First-principles data

Formula	Space group	System	Functional	Remark	Quadrupole coupling constant e²qQ/h of ⁷⁵As [MHz]	Voronoi spin population of the atom [electrons]
zinc-blende GaAs	F-43m	B on Ga's site next to a vacancy of As, charge 0, spin 1/2, about Cs symmetry, nucleus: As with 4 Ga at 2.45 to 2.46 Å, 5.87 Å from the atom with the most spin, mean of 2 alike	r²SCAN on HSE06 geometries	this charge is never the stable one	10.0	0.021